Relaxed structures from a DFT study of the asymmetric 35.4° grain boundary (1 -4 1)/(-11 -4 5) (Σ27) in L12 Al3Li

They can include metastable forms and reference structures, such as a clean host or a free molecule. Learned potentials proposed many of the starting structures, and made any amorphous part.

A form of the boundary (285 Al and 95 Li atoms), relaxed in r2SCAN:
380
Lattice="13.2696 0 0.0038 -6.0317 15.3541 -0.0067 0.08 -4.5865 30.8092" pbc="T T T"
Al 6.635 0 0
Al 7.837 2.559 0.009
Al 9.046 5.129 0.013
Al -3.016 7.677 0
Li -0.612 1.859 0.475
Al 0.598 4.417 0.455
Li 1.8 6.974 0.458
Al 3.014 9.52 0.488
Li 4.215 12.084 0.499
Al 5.423 14.649 0.491
Al 4.222 1.136 0.9
Al 5.428 3.701 0.925
Al 6.635 6.26 0.935
Al 7.84 8.809 0.947
Al -4.217 11.364 0.926
Al -3.011 13.926 0.911
Al 10.251 2.989 1.436
Li -1.813 5.547 1.433
Al -0.598 8.111 1.438
Li 0.609 10.656 1.426
Li 9.041 0.433 1.453
Al 1.801 13.213 1.453
Al 1.8 2.287 1.848
Al 3.013 4.857 1.848
Al 4.213 7.4 1.886
Al 5.421 9.951 1.911
Al 6.623 12.519 1.891
Al -5.433 15.074 1.858
Al 6.634 1.543 2.324
Li 7.855 4.124 2.33
Li -3.011 9.217 2.334
Al -1.783 11.789 2.306
Li -0.601 14.349 2.335
Al 9.047 6.672 2.368
Al -0.62 3.419 2.842
Al 0.6 5.989 2.829
Al 11.445 0.862 2.854
Al 1.818 8.529 2.859
Al 3.013 11.09 2.862
Al 4.204 13.669 2.861
Li 4.209 2.705 3.218
Li -4.248 12.947 3.223
Al 3.011 0.152 3.272
Al 5.412 5.284 3.282
Li 6.632 7.829 3.306
Al 7.822 10.368 3.301
Al 7.81 -0.555 3.798
Al 9.03 1.999 3.837
Al 10.225 4.543 3.81
Al -1.82 7.105 3.795
Al -0.604 9.668 3.802
Al 0.57 12.192 3.816
Li 0.624 1.273 4.183
Al 1.848 3.869 4.167
Li 5.429 11.56 4.237
Li 3.013 6.438 4.254
Al 4.274 8.961 4.326
Al 6.604 14.104 4.275
Al 6.627 3.134 4.547
Al -3.019 10.81 4.536
Al 5.392 0.584 4.635
Al -1.849 13.347 4.598
Al 7.809 5.659 4.678
Al 9.036 8.26 4.689
Al 11.454 2.395 5.211
Li -0.619 5.023 5.171
Li 1.792 10.035 5.212
Al 2.986 12.709 5.219
Li 10.174 -0.048 5.278
Al 0.596 7.521 5.268
Al 4.201 4.273 5.543
Al 3.099 1.712 5.634
Al 7.827 11.996 5.586
Al -4.22 14.485 5.575
Al 5.471 6.84 5.661
Al 6.775 9.426 5.797
Al 10.112 6.13 6.141
Li 0.409 13.837 6.071
Al 7.611 0.987 6.204
Li -1.872 8.615 6.154
Al 0.664 2.895 6.341
Al -0.927 11.302 6.381
Li 8.889 3.525 6.468
Al 4.283 10.603 6.502
Al -0.415 0.309 6.629
Al 1.792 5.41 6.583
Al 3.079 7.874 6.731
Al 5.295 13.333 6.679
Al 6.123 3.215 7.113
Al -3.596 10.64 7.056
Al 1.552 11.719 7.33
Al -2.212 13.746 7.256
Al 7.311 5.945 7.406
Al 5.041 0.722 7.479
Al -1.829 3.889 7.461
Al 8.75 8.199 7.483
Al 0.44 9.068 7.621
Al -0.64 6.48 7.719
Al 2.773 14.17 7.687
Li 2.165 0.592 8.047
Li 4.476 5.549 7.952
Al 6.402 11.339 7.999
Al -4.765 13.124 7.979
Li 10.633 0.961 8.172
Li 2.724 3.347 8.215
Li 5.925 8.462 8.364
Al 2.887 9.815 8.538
Al -0.001 2.292 8.72
Li 9.839 5.791 8.793
Li 0.063 13.467 8.822
Li 7.554 1.142 9.075
Al -2.313 11.798 9.061
Al 7.431 4.048 9.239
Li -2.221 8.922 9.17
Al 1.514 5.783 9.31
Li 8.519 10.333 9.349
Al -0.111 -0.28 9.43
Al 5.059 2.664 9.429
Al 4.851 13.596 9.462
Al 3.616 7.481 9.649
Al 9.839 3.09 9.826
Al 0.149 10.748 9.805
Al 2.441 12.275 9.806
Al -1.055 4.678 9.874
Al 8.382 7.752 10.204
Li 2.47 -1.32 10.323
Al 4.963 0.135 10.264
Al 6.074 6.29 10.296
Li 4.888 10.953 10.546
Al 7.245 12.473 10.472
Al 3.708 4.755 10.585
Li 0.119 7.995 10.597
Al 1.263 3.409 10.771
Al 9.698 0.442 10.909
Al -1.223 1.893 10.989
Al 2.445 9.618 11.064
Al 7.313 -0.946 11.167
Al -2.401 6.67 11.205
Al -1.14 12.89 11.302
Li 8.518 5.196 11.399
Al -3.551 11.447 11.493
Al 6.124 3.777 11.607
Al 1.206 0.769 11.746
Li 3.641 2.209 11.686
Al 7.281 9.888 11.659
Li 12.067 -0.729 11.947
Al 4.907 8.449 11.851
Al 2.409 6.968 11.994
Al 0.079 5.54 12.143
Al 3.676 13.199 12.072
Al 10.871 4.048 12.269
Al -1.131 10.246 12.304
Li 1.235 11.783 12.277
Al 8.496 2.563 12.375
Li -3.574 8.83 12.513
Al 6.095 1.149 12.562
Al 3.648 -0.338 12.695
Al 7.275 7.292 12.716
Al 1.238 -1.827 12.86
Li 4.859 5.856 12.908
Al 6.065 12.049 13.022
Al 2.461 4.378 13.074
Li 0.027 2.916 13.24
Al 3.679 10.604 13.226
Al 10.856 1.417 13.396
Al -1.166 7.691 13.442
Al 1.215 9.12 13.399
Li 8.496 -0.028 13.527
Al 6.085 -1.462 13.657
Al 9.714 6.196 13.677
Li -2.359 12.417 13.811
Al 7.316 4.723 13.878
Al 4.87 3.238 14.019
Al -4.791 10.938 13.977
Al 2.442 1.763 14.154
Li 6.095 9.457 14.177
Al 0.032 0.299 14.286
Al 3.667 8.002 14.31
Al 10.9 -1.165 14.472
Li 1.241 6.521 14.473
Al -1.176 5.063 14.6
Al 2.455 12.73 14.628
Al 0.032 11.269 14.749
Li 9.691 3.569 14.801
Al 7.304 2.103 14.92
Al -2.357 9.808 14.88
Li 4.874 0.629 15.078
Al 8.507 8.327 15.072
Al 2.446 -0.839 15.236
Al 6.088 6.849 15.237
Al 3.663 5.379 15.404
Li -5.987 13.056 15.397
Al 1.239 3.909 15.57
Al 4.881 11.597 15.571
Al -1.181 2.431 15.735
Li 2.453 10.129 15.729
Al 9.684 0.949 15.927
Al 0.023 8.655 15.888
Li -2.364 7.188 16.006
Al 7.295 -0.512 16.058
Al 4.871 -1.972 16.18
Al 8.503 5.695 16.208
Li 6.086 4.236 16.335
Al -3.573 11.923 16.336
Al 3.66 2.756 16.498
Al 7.295 10.459 16.521
Li 1.232 1.3 16.631
Al 4.885 8.995 16.653
Al 12.118 -0.18 16.831
Al 2.457 7.52 16.789
Al 0.011 6.035 16.93
Li 9.686 -1.66 16.997
Al -2.387 4.562 17.13
Al 1.242 12.219 17.151
Li -1.17 10.786 17.281
Al 6.112 1.638 17.409
Al 8.493 3.067 17.366
Al -3.529 9.341 17.412
Al 3.648 0.153 17.582
Li 7.299 7.842 17.567
Al 4.866 6.38 17.734
Al 1.261 -1.291 17.785
Li 2.468 4.902 17.899
Al 6.089 12.584 17.947
Al 0.052 3.466 18.091
Al 3.678 11.096 18.113
Al 1.232 9.609 18.246
Li 10.9 1.927 18.295
Al -1.169 8.195 18.433
Li 6.092 -1.026 18.531
Al 8.458 0.512 18.503
Al -3.544 6.71 18.538
Al 3.651 -2.441 18.736
Al 7.248 5.218 18.665
Al 4.918 3.79 18.814
Li -4.74 11.487 18.861
Al 2.419 2.309 18.956
Al 0.045 0.87 19.148
Li 3.686 8.549 19.122
Al 6.121 9.989 19.062
Al 1.203 6.981 19.201
Al 10.878 -0.689 19.315
Li -1.191 5.562 19.409
Al 8.466 -2.132 19.505
Al 9.728 4.088 19.603
Al 0.014 11.703 19.641
Al 4.882 1.14 19.744
Al 8.55 8.865 19.818
Al -2.372 10.315 19.898
Al 6.064 7.349 20.036
Li 7.207 2.763 20.211
Al 3.619 6.003 20.223
Al 0.081 -1.716 20.336
Li 2.438 -0.195 20.262
Al 1.252 4.468 20.512
Al 2.364 10.623 20.543
Li 4.857 12.078 20.484
Al -1.055 3.006 20.604
Al 8.381 6.079 20.934
Al 4.885 -1.517 21.001
Al 7.178 0.009 21.002
Al -2.512 7.668 20.982
Al 3.711 3.276 21.159
Al 2.476 -2.838 21.345
Al 2.268 8.094 21.379
Al 7.437 11.037 21.377
Li -1.192 0.425 21.458
Al 5.812 4.975 21.498
Li 9.547 1.835 21.637
Al -0.105 6.709 21.569
Al 9.64 -1.04 21.747
Li -0.227 9.616 21.733
Li 7.263 -2.709 21.986
Li -2.512 4.967 22.015
Al 7.328 8.465 22.088
Al 4.44 0.942 22.27
Li 1.402 2.296 22.444
Li 4.603 7.411 22.593
Li -3.306 9.797 22.635
Al 12.091 -2.366 22.828
Al 0.925 -0.581 22.809
Li 5.162 10.166 22.761
Li 2.851 5.209 22.855
Al 4.554 -3.412 23.121
Al 7.967 4.278 23.089
Al 6.887 1.69 23.187
Al -1.423 2.559 23.325
Al 9.156 6.868 23.347
Al 2.286 10.036 23.329
Al 0.016 4.813 23.401
Al 5.775 -0.962 23.478
Al 9.539 -2.989 23.552
Al 1.204 7.542 23.695
Al 10.923 0.118 23.752
Al 2.032 -2.576 24.129
Al 4.248 2.884 24.076
Al 5.535 5.348 24.225
Al 7.742 10.449 24.178
Al 3.043 0.154 24.305
Li -1.562 7.233 24.34
Al 8.254 -0.545 24.426
Al 6.663 7.863 24.466
Al -0.284 9.771 24.604
Li 6.918 -3.08 24.737
Li 9.198 2.143 24.653
Al -2.785 4.628 24.667
Al 0.552 1.332 25.011
Al 1.856 3.917 25.147
Al 11.547 -3.727 25.232
Al -0.5 -1.238 25.222
Al 4.227 9.046 25.174
Al 3.126 6.485 25.265
Al 6.73 3.237 25.539
Li -2.847 10.806 25.529
Al 4.341 -1.951 25.588
Li 5.534 0.723 25.596
Li 7.945 5.734 25.637
Al -4.127 8.362 25.597
Al -1.709 2.498 26.119
Al -0.482 5.099 26.13
Al 9.176 -2.589 26.21
Al 1.935 10.174 26.173
Al 10.346 -0.052 26.272
Al 0.7 7.623 26.261
Al 0.723 -3.346 26.532
Al 3.053 1.796 26.482
Li 1.897 -0.802 26.571
Li 4.314 4.319 26.553
Al 5.478 6.889 26.641
Li 6.703 9.484 26.624
Al 6.757 -1.434 26.991
Al 7.931 1.089 27.006
Al 9.147 3.652 27.013
Al -2.898 6.215 26.998
Al -1.703 8.759 26.97
Al -0.483 11.312 27.01
Al -0.495 0.39 27.506
Li 0.694 2.929 27.501
Al 1.915 5.474 27.526
Al 4.316 10.606 27.536
Li 11.575 -2.189 27.585
Li 3.118 8.053 27.59
Al 3.123 -2.911 27.947
Al 4.314 -0.332 27.946
Al 5.509 2.229 27.949
Al 6.726 4.769 27.979
Al 7.946 7.339 27.966
Al -4.118 9.896 27.954
Al -1.721 4.086 28.439
Li 7.928 -3.591 28.473
Al 9.109 -1.031 28.502
Li 10.337 1.54 28.474
Li -0.528 6.634 28.478
Al 0.693 9.215 28.484
Al 0.704 -1.762 28.917
Al 1.906 0.807 28.897
Al 3.114 3.358 28.921
Al 6.728 11.038 28.943
Al 4.313 5.901 28.959
Al 5.527 8.471 28.96
Al 5.526 -2.455 29.355
Li 6.718 0.102 29.382
Al 7.925 2.647 29.369
Li 9.14 5.211 29.375
Al -2.924 7.769 29.372
Li -1.715 10.325 29.355
Al 10.338 -3.168 29.897
Al 11.544 -0.607 29.882
Al -0.513 1.948 29.861
Al 0.691 4.498 29.873
Al 1.899 7.057 29.883
Al 3.105 9.622 29.908
Al 1.903 -3.892 30.317
Li 3.111 -1.327 30.309
Al 4.313 1.237 30.32
Li 7.939 8.898 30.332
Li 5.527 3.784 30.35
Al 6.729 6.341 30.353
Al -1.72 5.629 30.795
Al -0.51 8.199 30.798

A form of the boundary (285 Al and 95 Li atoms), relaxed in r2SCAN:
380
Lattice="13.2696 0 0.0095 -6.0317 15.3541 -0.005 -0.0208 -4.6487 30.7815" pbc="T T T"
Al 7.836 2.555 0.01
Al 9.045 5.128 0.013
Al -3.016 7.677 0
Li -0.611 1.86 0.479
Al 0.597 4.416 0.458
Li 1.798 6.969 0.461
Al 3.017 9.523 0.491
Li 4.223 12.086 0.495
Al 5.425 14.65 0.486
Al 4.223 1.135 0.908
Al 5.423 3.701 0.923
Al 6.633 6.258 0.929
Al 7.841 8.814 0.945
Al -4.216 11.367 0.932
Al -3.012 13.93 0.919
Li 9.043 0.433 1.446
Al 10.25 2.989 1.428
Li -1.815 5.547 1.435
Al -0.595 8.111 1.433
Li 0.612 10.657 1.427
Al 1.806 13.212 1.446
Al 0.602 -0.278 1.868
Al 1.799 2.284 1.857
Al 3.012 4.852 1.85
Al 4.211 7.395 1.877
Al 5.419 9.949 1.91
Al 6.628 12.52 1.894
Al 6.636 1.541 2.326
Li 7.853 4.129 2.321
Li -3.006 9.218 2.325
Al -1.781 11.792 2.303
Li -0.599 14.349 2.337
Al 9.04 6.669 2.372
Al 0.594 5.986 2.838
Al 11.446 0.857 2.851
Al -0.621 3.42 2.851
Al 1.826 8.529 2.857
Al 3.02 11.09 2.859
Al 4.21 13.665 2.857
Li 4.21 2.698 3.233
Li -4.247 12.957 3.229
Al 3.012 0.16 3.29
Al 5.403 5.273 3.273
Li 6.629 7.827 3.291
Al 7.819 10.367 3.305
Al 7.813 -0.559 3.79
Al 9.031 1.997 3.828
Al 10.21 4.542 3.802
Al -1.832 7.11 3.792
Al -0.602 9.669 3.794
Al 0.575 12.188 3.809
Li 0.63 1.271 4.193
Al 1.857 3.867 4.173
Li 5.437 11.556 4.24
Li 3.012 6.429 4.254
Al 4.283 8.945 4.326
Al 6.618 14.104 4.283
Al 6.644 3.146 4.542
Al -3.017 10.819 4.525
Al 5.398 0.589 4.638
Al -1.843 13.349 4.592
Al 7.799 5.681 4.687
Al 9.041 8.272 4.674
Al 11.426 2.395 5.193
Li -0.641 5.042 5.169
Li 1.802 10.035 5.206
Al 2.991 12.701 5.215
Li 10.182 -0.06 5.267
Al 0.591 7.541 5.255
Al 4.214 4.264 5.568
Al 5.446 6.83 5.624
Al 7.836 11.988 5.595
Al -4.205 14.502 5.602
Al 3.104 1.724 5.717
Al 6.78 9.382 5.828
Al 10.122 6.14 6.127
Li -1.858 8.626 6.139
Li 0.422 13.823 6.057
Al 7.655 0.961 6.198
Al 0.616 2.907 6.316
Al -0.916 11.3 6.365
Li 8.881 3.524 6.485
Al 4.292 10.598 6.497
Al -0.392 0.318 6.644
Al 1.77 5.422 6.588
Al 3.083 7.859 6.73
Al 5.296 13.334 6.672
Al 6.16 3.167 7.099
Al -3.562 10.644 7.054
Al -2.202 13.725 7.25
Al 1.552 11.709 7.325
Al 5.126 0.655 7.437
Al -1.838 3.886 7.442
Al 8.786 8.216 7.446
Li 7.275 6.007 7.486
Al 0.443 9.059 7.622
Al -0.661 6.48 7.703
Al 2.772 14.159 7.682
Li 4.459 5.496 7.958
Al 6.398 11.352 7.996
Al -4.757 13.128 7.985
Li 10.605 0.946 8.149
Li 2.314 0.634 8.241
Al 2.531 3.43 8.245
Li 5.909 8.536 8.442
Al 2.892 9.806 8.527
Al -0.017 2.268 8.7
Li 9.842 5.778 8.77
Li 0.056 13.458 8.817
Li 7.512 1.126 9.093
Al -2.326 11.802 9.075
Al 7.327 4.015 9.245
Li -2.218 8.934 9.169
Al 4.844 2.616 9.314
Li 8.515 10.328 9.334
Al -0.11 -0.297 9.428
Al 1.431 5.814 9.351
Al 4.839 13.583 9.455
Al 3.588 7.456 9.621
Al 9.778 3.073 9.797
Al 0.125 10.743 9.799
Al 2.42 12.258 9.801
Al -1.108 4.643 9.872
Al 8.336 7.706 10.134
Al 4.905 0.117 10.261
Al 6.019 6.244 10.323
Li 2.434 -1.358 10.36
Li 4.854 10.939 10.543
Al 7.222 12.453 10.47
Al 3.635 4.761 10.596
Li 0.057 8.019 10.677
Al 1.215 3.383 10.777
Al 9.665 0.414 10.89
Al -1.262 1.876 10.965
Al 2.411 9.591 11.045
Al 7.272 -0.959 11.16
Al -2.457 6.64 11.19
Al -1.171 12.876 11.306
Li 8.452 5.155 11.365
Al 6.023 3.676 11.539
Al -3.585 11.424 11.491
Al 7.243 9.85 11.618
Al 1.163 0.741 11.747
Li 3.587 2.174 11.696
Al 4.869 8.419 11.83
Li 12.03 -0.747 11.931
Al 2.372 6.948 11.983
Al 0.033 5.524 12.13
Al 3.645 13.182 12.061
Al 8.436 2.525 12.339
Al 10.816 4.021 12.253
Al -1.174 10.228 12.294
Li 1.201 11.758 12.264
Li -3.618 8.802 12.473
Al 6.043 1.102 12.577
Al 3.609 -0.372 12.708
Al 7.237 7.263 12.689
Al 1.195 -1.852 12.86
Li 4.828 5.822 12.899
Al 6.028 12.02 13.004
Al 2.41 4.357 13.08
Li -0.026 2.894 13.241
Al 3.64 10.578 13.207
Al 10.812 1.393 13.379
Al -1.218 7.666 13.432
Al 1.171 9.094 13.385
Li 8.458 -0.055 13.517
Al 6.045 -1.492 13.656
Al 9.666 6.165 13.658
Al 7.264 4.679 13.838
Li -2.401 12.39 13.808
Al 4.825 3.209 13.998
Al -4.833 10.906 13.957
Li 6.061 9.425 14.145
Al 2.391 1.74 14.154
Al -0.014 0.275 14.282
Al 3.628 7.974 14.292
Al 10.862 -1.192 14.459
Li 1.193 6.502 14.474
Al -1.221 5.043 14.602
Al 2.417 12.702 14.611
Al -0.012 11.24 14.735
Li 9.645 3.539 14.783
Al 7.259 2.073 14.907
Al -2.402 9.778 14.868
Li 4.827 0.605 15.078
Al 8.469 8.297 15.052
Al 2.399 -0.863 15.231
Al 6.051 6.813 15.212
Li 0.001 -2.325 15.391
Al 3.62 5.352 15.391
Al 1.188 3.891 15.57
Al 4.841 11.567 15.55
Al -1.229 2.407 15.729
Li 2.412 10.099 15.703
Al 9.641 0.926 15.914
Al -0.02 8.631 15.874
Al 7.251 -0.536 16.046
Li -2.406 7.165 15.998
Al 4.822 -1.998 16.17
Al 8.46 5.661 16.179
Li 6.046 4.202 16.307
Al -3.623 11.896 16.322
Al 3.611 2.73 16.489
Al 7.253 10.429 16.5
Li 1.178 1.279 16.637
Al 4.848 8.964 16.627
Al 12.072 -0.202 16.824
Al 2.414 7.495 16.783
Al -0.025 6.025 16.943
Li 9.64 -1.686 16.973
Al -2.427 4.539 17.123
Al 1.194 12.196 17.126
Al 8.457 3.038 17.349
Li -1.219 10.759 17.264
Al 6.068 1.61 17.396
Al -3.573 9.311 17.402
Li 7.265 7.81 17.54
Al 3.599 0.126 17.575
Al 4.829 6.347 17.701
Al 1.211 -1.316 17.777
Li 2.412 4.882 17.882
Al 6.045 12.556 17.921
Al 0.002 3.441 18.092
Al 3.631 11.076 18.073
Al 1.196 9.602 18.204
Li 10.857 1.902 18.308
Al -1.196 8.179 18.442
Li 6.038 -1.054 18.517
Al 8.413 0.476 18.487
Al -3.576 6.683 18.528
Al 3.595 -2.478 18.72
Al 7.206 5.18 18.652
Al 4.867 3.756 18.799
Li -4.791 11.451 18.85
Al 2.37 2.285 18.951
Al 6.076 9.963 19.034
Li 3.653 8.53 19.085
Al -0.004 0.854 19.164
Al 1.216 7.028 19.243
Al 10.824 -0.72 19.29
Li -1.213 5.549 19.416
Al 8.411 -2.172 19.475
Al 9.697 4.064 19.591
Al -0.033 11.663 19.622
Al 4.828 1.113 19.736
Al 8.501 8.828 19.816
Al -2.426 10.29 19.892
Al 6.025 7.321 20.004
Li 7.183 2.685 20.105
Li 2.385 -0.235 20.238
Al 3.604 5.943 20.185
Al 0.018 -1.749 20.312
Li 4.805 12.062 20.422
Al 1.221 4.46 20.459
Al 2.334 10.587 20.521
Al -1.097 2.998 20.647
Al 8.347 6.061 20.909
Al 4.819 -1.554 20.98
Al 7.114 -0.039 20.983
Al -2.539 7.631 20.984
Al 3.651 3.248 21.161
Al 2.401 -2.879 21.326
Li -1.276 0.376 21.447
Al 5.808 4.89 21.43
Al 7.349 11.001 21.354
Al -0.088 6.689 21.536
Al 2.395 8.088 21.467
Li 9.457 1.77 21.612
Al 9.565 -1.098 21.706
Li -0.273 9.578 21.688
Li 7.183 -2.754 21.964
Li -2.603 4.926 22.011
Al 7.256 8.436 22.081
Al 4.347 0.898 22.254
Li 1.331 2.167 22.339
Al 4.708 7.274 22.537
Li 4.925 10.07 22.54
Li -3.366 9.758 22.632
Al 11.997 -2.424 22.796
Al 0.841 -0.648 22.785
Li 2.78 5.208 22.824
Al 4.468 -3.455 23.1
Al 7.9 4.224 23.078
Al 6.796 1.645 23.159
Al -1.547 2.488 23.335
Li -0.036 4.697 23.295
Al 9.077 6.818 23.34
Al 2.113 10.049 23.344
Al 9.441 -3.021 23.531
Al 5.687 -1.005 23.456
Al 10.801 0.06 23.727
Al 1.079 7.537 23.682
Al 1.943 -2.63 24.109
Al 4.156 2.845 24.052
Al 7.631 10.386 24.137
Al 5.47 5.282 24.193
Al 2.947 0.106 24.284
Li -1.642 7.18 24.296
Al 8.156 -0.596 24.416
Al 6.623 7.797 24.465
Li 9.097 2.078 24.643
Al -0.416 9.743 24.584
Li 6.817 -3.119 24.725
Al -2.883 4.563 24.655
Al 0.459 1.322 24.953
Al 4.135 8.98 25.064
Al 11.445 -3.798 25.179
Al -0.597 -1.284 25.186
Al 1.793 3.874 25.157
Al 3.025 6.44 25.213
Al 6.648 3.163 25.527
Li -2.942 10.763 25.515
Al 4.248 -1.997 25.567
Li 5.437 0.669 25.575
Li 7.881 5.662 25.612
Al -4.187 8.309 25.588
Al -1.802 2.432 26.107
Al -0.559 5.023 26.095
Al 1.841 10.115 26.143
Al 9.082 -2.645 26.189
Al 0.595 7.558 26.24
Al 10.256 -0.115 26.256
Al 0.621 -3.4 26.498
Li 1.802 -0.853 26.541
Al 2.957 1.759 26.455
Li 4.228 4.275 26.527
Al 5.382 6.837 26.608
Li 6.609 9.433 26.588
Al 6.664 -1.484 26.972
Al 7.841 1.035 26.987
Al 9.071 3.594 26.989
Al -2.97 6.162 26.979
Al -1.792 8.707 26.953
Al -0.574 11.263 26.991
Al -0.58 0.337 27.476
Li 0.61 2.877 27.491
Al 1.836 5.431 27.508
Li 3.029 8.006 27.549
Al 4.227 10.544 27.491
Li 11.487 -2.253 27.552
Al 3.029 -2.961 27.924
Al 4.219 -0.386 27.922
Al 5.413 2.175 27.924
Al 6.645 4.718 27.943
Al 7.86 7.284 27.93
Al -4.206 9.847 27.93
Li 7.839 -3.645 28.445
Al -1.801 4.035 28.409
Al 9.02 -1.088 28.478
Li 10.245 1.486 28.456
Li -0.614 6.575 28.46
Al 0.603 9.163 28.456
Al 0.611 -1.816 28.888
Al 1.82 0.755 28.871
Al 3.028 3.309 28.904
Al 4.227 5.852 28.931
Al 5.44 8.42 28.924
Al 6.638 10.982 28.913
Al 5.433 -2.508 29.335
Al 7.835 2.593 29.348
Li 9.054 5.157 29.346
Li -1.804 10.271 29.335
Li 6.628 0.047 29.355
Al -3.011 7.715 29.353
Al 11.456 -0.663 29.849
Al -0.602 1.89 29.836
Al 10.251 -3.226 29.862
Al 0.607 4.446 29.852
Al 1.816 7.003 29.858
Al 3.017 9.569 29.873
Al 1.814 -3.946 30.295
Li 3.017 -1.382 30.286
Al 4.223 1.181 30.291
Li 5.442 3.735 30.32
Al 6.642 6.288 30.323
Li 7.85 8.844 30.302
Al 6.614 -4.649 30.781
Al -1.806 5.576 30.769
Al -0.597 8.149 30.771
